At the DFT (r2SCAN) level, Cu replacing Al at the coincidence heterointerface of NiAl(110) and the Ta-terminated (0001) face of WC-prototype TaN (most favorable segregation site, 1 solute per 1.51 nm², supercell with 13:20 surface cells, rotation angle 16.1°, in-plane strains in TaN of 1.5% and -0.6%) (remark: an idealized interface, with no sites tried inside the TaN) shows a shortest Cu-Al distance from the solute of 2.43 Å, a shortest Cu-Ni distance from the solute of 2.44 Å, a shortest Cu-Ta distance from the solute of 2.57 Å, a Bader charge of the Cu solute of -0.46 e, a Hirshfeld magnetic moment of the Cu solute of 0.00 μB and a Voronoi volume of the Cu solute of 13.1 Å³.